{"formula": "monoclinic C2H3K2O5P", "sg": "P21/c", "xc": "r²SCAN+rVV10", "average vibrational frequency of the potassium atoms [cm^-1]": 131, "average vibrational frequency of the hydrogen atoms [cm^-1]": 1628, "average vibrational frequency of the carbon atoms [cm^-1]": 885, "average vibrational frequency of the phosphorus atoms [cm^-1]": 598, "average vibrational frequency of the oxygen atoms [cm^-1]": 477}
{"formula": "HgAsP", "sg": "R3m", "xc": "r²SCAN+rVV10", "average vibrational frequency of the mercury atoms [cm^-1]": 28, "average vibrational frequency of the arsenic atoms [cm^-1]": 163, "average vibrational frequency of the phosphorus atoms [cm^-1]": 281}
{"formula": "orthorhombic Ag3NbTe2Se2", "sg": "Cmm2", "xc": "r²SCAN+rVV10", "average vibrational frequency of the silver atoms [cm^-1]": 95, "average vibrational frequency of the niobium atoms [cm^-1]": 203, "average vibrational frequency of the tellurium atoms [cm^-1]": 115, "average vibrational frequency of the selenium atoms [cm^-1]": 156}
{"formula": "rhombohedral MgGe(BO3)2", "sg": "R-3", "xc": "DFT (r2SCAN)", "average vibrational frequency of the magnesium atoms [cm^-1]": 303, "average vibrational frequency of the germanium atoms [cm^-1]": 284, "average vibrational frequency of the boron atoms [cm^-1]": 912, "average vibrational frequency of the oxygen atoms [cm^-1]": 561}